tetragonal Pd₃MgCa₂As₄ (space group P4̄m2, #115), gold-on-palladium substitution (AuPd) (4-fold site), 1 in 12 | r²SCAN+SOC | DOS near EF (about ±0.4 eV): 0.342 states/eV per atom
A15 PdV₃, nickel-on-vanadium substitution (Ni_V), 1 in 24 | DFT (r2SCAN) | lattice constant a: 4.769 angstrom | mean dopant–neighbour distance over the 14 closest atoms: 2.760 angstrom | volume change per atom: -0.732 %
(100)-oriented tetragonal PtFe₈ surface (space group I4/mmm, #139), 8.6 Å film | HISS (remark: doubtful: it includes the strain energy of another functional's geometry) | surface formation energy: 1.58 J/m^2
α-cristobalite GeO₂, neutral hydrogen at an interstitial site (Hᵢ), 24-atom cell, O-rich | MACE-MPA-0 (machine-learned potential) | formation energy: 0.39 eV
CaMgSi2P4 (space group I-4), (100) surface, 9.5 Å film | TASK | ionization potential: 5.52 eV
rhombohedral Hf₂PSe (space group R3m, #160), arsenic-on-phosphorus substitution (AsP), 14.3% As | SCAN+rVV10 | DOS near EF (about ±0.4 eV): 0.545 states/eV per atom
tetragonal PdCaF₄ (space group I4/mcm, #140), strontium-on-calcium substitution (SrCa), 1 in 4 | r²SCAN0 (remark: doubtful) | computed largest Eg near the Fermi energy: 4.596 eV
(010)-oriented orthorhombic Ga₂Ca₃Ge₂ surface (space group Immm, #71), 11.1 Å film | HSEsol | work function Φ: 3.61 eV